Simulation summary

crystal; space group; system; functional; remark; result
AlAg3; P-6m2; (11-20) surface, 8.7 Å slab; BLYP; -; electronic density of states near the Fermi level (within about 0.2 eV) 0.314 states/eV per atom
UAs2 (uranium diarsenide); P4/nmm; (1 0 0) surface, 7.8 Å slab; DFT (PBEsol); -; "electronic density of states near the Fermi level (within about 0.2 eV) 1.765 states/eV per atom; spin polarization near E_F 82.32 %; highest spin moment of any atom 1.383 μ_B"
AuPdSrSi2; I-4m2; (1 0 0) surface, 6.5 Å slab; HSE06 hybrid DFT; -; electronic density of states near the Fermi level (within about 0.2 eV) 0.459 states/eV per atom
RuCo2Al; -; (110) film, about 8 Å thick, with Ga for the outermost Al; DFT (PBEsol); -; "electronic density of states near the Fermi level (within about 0.2 eV) 0.845 states/eV per atom; spin polarization near E_F -17.68 %; highest spin moment of any atom 1.488 μ_B"
In2La3Ge; P-3m1; (10-10) surface, 18.6 Å slab; r2SCAN meta-GGA; -; electronic density of states near the Fermi level (within about 0.2 eV) 0.752 states/eV per atom
HfZrTi2N4; P4mm; (110) surface, 4.4 Å film; DFT-LDA; -; electronic density of states near the Fermi level (within about 0.2 eV) 0.503 states/eV per atom
AuAl; P4/nmm; (001) surface, 21.0 Å film; TASK; -; electronic density of states near the Fermi level (within about 0.2 eV) 0.224 states/eV per atom
Cu2DySi2; I4/mmm; (1 0 0) surface, 5.9 Å slab; r2SCAN meta-GGA; doubtful: the cell isn't fully relaxed; "electronic density of states near the Fermi level (within about 0.2 eV) 0.866 states/eV per atom; spin polarization near E_F -53.20 %; highest spin moment of any atom 4.898 μ_B"